{"formula": "NaLi2O9", "sg": "Imm2", "xc": "HSEsol", "theoretical energy gap [eV]": 0.00}
{"formula": "Co-Au-Sn compound Co2AuSn2", "sg": "P3m1, No. 156", "case": "at 3 gigapascals", "xc": "HSE06", "remark": "doubtful", "lowest optical phonon frequency at Γ (imaginary shown as negative) [cm-1]": -70.75}
{"formula": "cesium silver rhodium hydride Cs2AgRhH6", "sg": "P-3m1, No. 164", "xc": "PBEsol", "remark": "without LO-TO splitting", "highest optical phonon frequency at Γ [cm-1]": 1821}
{"formula": "K4SeSO6", "sg": "P3m1", "xc": "BLYP", "orientationally averaged electronic relative permittivity εr,∞": 2.519, "n∞ (orientational average)": 1.587, "optical anisotropy Δn (ne − no)": -0.046}
{"formula": "zinc carbodiimide", "sg": "R-3m, No. 166", "xc": "PBEsol", "remark": "doubtful", "harmonic mean of the directional hole effective masses [m_e]": 0.867}
{"formula": "LiMg2NTe", "sg": "P4/mmm, No. 123", "xc": "HLE16", "harmonic mean of the directional hole effective masses [m_e]": 0.524}
{"formula": "hafnium telluride HfTe", "sg": "I4_1md, No. 109", "xc": "r²SCAN", "ρ_calc [g/cm³]": 10.81, "mean nearest-neighbor separation [angstrom]": 2.890, "lattice constant a [angstrom]": 3.789, "c [angstrom]": 13.09, "closest interatomic contact involving hafnium [angstrom]": 2.890}
{"formula": "scandium nickel platinum antimonide Sc4Ni3PtSb4", "sg": "P-43m, No. 215", "xc": "PBEsol", "transverse sound velocity vt of the polycrystalline aggregate [km/s]": 2.971, "Debye characteristic temperature from elastic data [K]": 368.1}
{"formula": "barium strontium gallium silicide BaSrGa2Si2", "sg": "Pmm2, No. 25", "xc": "GAM", "mean atomic volume [Å³/atom]": 26.2}
{"formula": "zirconium cadmium carbide Zr3CdC", "sg": "Pm-3m, No. 221", "xc": "HSE03", "near-Fermi-level density of states (DOS, window half-width ≈ 0.2 eV) [states/eV per atom]": 0.449}
{"formula": "Nb-Ru-Pt-Pd compound NbRuPtPd", "sg": "Pmmm, No. 47", "xc": "SCAN", "remark": "doubtful: it includes the strain energy of another functional's geometry", "heat of formation [eV/atom]": -0.52}
{"formula": "YLuPAsO8", "sg": "I-4m2, No. 119", "xc": "TASK", "theoretical energy gap [eV]": 6.24}